Simulation summary

Within vdW-DF-C09, Ni1 Pt2 Zn1 (P4/mmm, #123) (constrained to the NiCu2Zn lattice) is found to have a net moment of 0.00 μB per atom.
Within DFT-PBEsol, SrCo3Ga2 (P6/mmm) (on the lattice of SrIr3Ga2) is found to have a net moment of 0.43 μB per atom.
Within DFT-PBEsol, Mn1 Pd5 (Cmmm, #65) is found to have a net moment of 0.81 μB per atom.
Within DFT-PBEsol, Cs2 F5 Mo1 (P4/mmm, #123) (biaxial ε∥ = -1.5%, (001) plane) (remark: not the ground state) is found to have a net moment of 0.38 μB per atom.